DFT results

[r²SCAN] tetragonal Ru3Ga2Al2 (I4/mmm): density = 8.68 g/cm^3, signed distance to the hull of all other phases (positive above) = 43 meV atom⁻¹, cohesive energy of the solid = 5.09 eV per atom, DOS at EF = 0.56 per eV per atom
[r²SCAN] tetragonal Co5Pt6Si (P4/mmm): density = 15.35 g/cm^3, cohesive energy of the solid = 5.42 eV per atom, DOS at EF = 0.541 per eV per atom
[r2SCAN+rVV10] monoclinic TaOI3 (P21/m): density = 5.60 g/cm^3, signed distance to the hull of all other phases (positive above) = 51 meV atom⁻¹, cohesive energy of the solid = 4.32 eV per atom
[r²SCAN] Ti2AgC (Pmmn): density = 6.39 g/cm^3, signed distance to the hull of all other phases (positive above) = 29 meV atom⁻¹, cohesive energy of the solid = 5.51 eV per atom, DOS at EF = 0.64 per eV per atom
[r2SCAN+rVV10] Li2RhAs (F-43m): density = 6.19 g/cm^3, signed distance to the hull of all other phases (positive above) = 118 meV atom⁻¹, cohesive energy of the solid = 3.61 eV per atom, DOS at EF = 0.47 per eV per atom
[r2SCAN0] monoclinic K8Na7RuC16 (Pm): density = 2.15 g/cm^3, signed distance to the hull of all other phases (positive above) = 210 meV atom⁻¹
[r²SCAN] monoclinic Ba3Bi2O8 (C2/c), nonmagnetic calculation: density = 6.61 g/cm^3, cohesive energy of the solid = 4.50 eV per atom
[r2SCAN+U] tetragonal Ti4O5 (I4/m): density = 4.74 g/cm^3, signed distance to the hull of all other phases (positive above) = 10 meV atom⁻¹
[r²SCAN] tetragonal LuPaO4 (I41/amd): density = 10.37 g/cm^3, signed distance to the hull of all other phases (positive above) = -126 meV atom⁻¹, cohesive energy of the solid = 7.66 eV per atom
[r2SCAN+rVV10] trigonal MgGeTeO6 (P-31c): density = 5.53 g/cm^3, signed distance to the hull of all other phases (positive above) = 2 meV atom⁻¹, cohesive energy of the solid = 4.69 eV per atom
[r²SCAN] tetragonal NaLiO (P4/nmm): density = 2.57 g/cm^3, signed distance to the hull of all other phases (positive above) = 8 meV atom⁻¹, cohesive energy of the solid = 3.49 eV per atom
[r2SCAN+rVV10] hexagonal KTaSe2 (P63/mmc): density = 7.04 g/cm^3, signed distance to the hull of all other phases (positive above) = 62 meV atom⁻¹, cohesive energy of the solid = 4.73 eV per atom
[r2SCAN+rVV10] tetragonal Na4Pd2P4H (P4/mnc): density = 4.06 g/cm^3, cohesive energy of the solid = 3.15 eV per atom, DOS at EF = 0.516 per eV per atom
[r2SCAN+rVV10] monoclinic Na3Lu2In(P2S6)3 (C2), nonmagnetic calculation: density = 3.15 g/cm^3, cohesive energy of the solid = 3.96 eV per atom
[r²SCAN] trigonal Mn9Rh2Te9 (P-3): density = 6.60 g/cm^3, signed distance to the hull of all other phases (positive above) = 99 meV atom⁻¹, cohesive energy of the solid = 3.49 eV per atom, DOS at EF = 0.24 per eV per atom
[rev-vdW-DF2] AlTe2 (P-3m1): density = 5.50 g/cm^3, signed distance to the hull of all other phases (positive above) = 116 meV atom⁻¹, DOS at EF = 0.53 per eV per atom